DFT results

According to SCAN+rVV10, InPt2Sc(110) [P4/mmm, tetragonal] (17.0 Å thick) has a work function of 4.44 eV.

According to PBEsol, Cu3Ba2O5(100) [Cmmm, orthorhombic] (4.0 Å thick) has a work function of 4.11 eV.

According to r2SCAN, CoLa2Ba(11-20) [R-3m, rhombohedral] (8.1 Å thick) has a work function of 2.53 eV.

At the PBEsol level, ordered CaMg1.5Zn0.5(10-10) [P6_3/mmc, hexagonal] (5.3 Å thick) shows a work function of 3.12 eV.

At the PBEsol level, Ag5Sc4Mg(110) [P4/mmm, tetragonal] (9.4 Å thick) shows a work function of 3.68 eV.

According to HISS, Zn2Mo3N(001) [P4_132, cubic] (10.1 Å thick) has a work function of 4.23 eV.

At the WC level, InPd4Pt2(001) [C2/m, monoclinic] (12.5 Å thick) shows a work function of 5.31 eV.

At the r2SCAN+SOC level, Ir2YB2(010) [Fddd, orthorhombic] (6.9 Å thick) shows a work function of 4.67 eV.

According to r2SCAN, AlNiCoTa(110) [F-43m, cubic] (8.3 Å thick) has a work function of 4.52 eV.

At the HSE06 level, NiSrSi2(10-10) [R-3m, rhombohedral] (5.6 Å thick) (remark: doubtful) shows a work function of 3.50 eV.

At the HSE06 level, the (110) surface of Mg4GaSn5 [P4/mmm] (7.1 Å film) shows a work function of 4.04 eV.

At the PBEsol level, ZnAgMg2Ba(100) [I4mm, tetragonal] (6.8 Å thick) shows a work function of 3.16 eV.